First-principles data

compound  system  theory  remark  ionization energy shift with respect to the bare film (referenced to the bulk band edge, average of both faces) [eV]
vacuum-separated ZrO₂ (100) slab containing 6 cation planes and constructed from the antipolar orthorhombic structure (space group Pbca)  2 adsorbed HCl per face per 27 Å² surface unit cell, indices based on a 10.1 × 5.3 × 5.1 Å unit cell  one-shot HSE06 on r2SCAN+rVV10 orbitals and geometries  not checked against measurements; sensitive to the arrangement of H  1.09
unsupported (111) nanosheet comprising 5 cationic layers of orthorhombic Pbcn-HfO₂  1 adsorbed HF per face per 48 Å² surface unit cell, indices based on a 4.9 × 5.7 × 5.2 Å unit cell  one-shot HSE06 on r2SCAN+rVV10 orbitals and geometries  not checked against measurements; sensitive to the arrangement of H  0.18
unsupported (111) nanosheet comprising 5 cationic layers of orthorhombic Pca21-Hf₀.₅Zr₀.₅O₂  polar along c, Hf and Zr ordered in alternate layers, after adsorption of 5 H₂O on each face of the 45 Å² cell  one-shot HSE06 on r2SCAN+rVV10 orbitals and geometries  not checked against measurements; some molecules are loosely bound and turn easily; sensitive to the arrangement of H  -1.41
6-cation-layer brookite TiO₂(001) slab in vacuum  1 adsorbed H₂O per face per 50 Å² surface unit cell, indices based on a 9.2 × 5.4 × 5.1 Å unit cell  one-shot HSE06 on r2SCAN+rVV10 orbitals and geometries  not checked against measurements; sensitive to the arrangement of H  0.10